DFT results

Crystal	Symmetry	Theory	Density [g/cm³]	Cohesive energy [eV/atom]	States at Fermi level [per eV per atom]
intermetallic CaIn₇Sn	P3m1	r2SCAN meta-GGA	6.62	2.61	0.41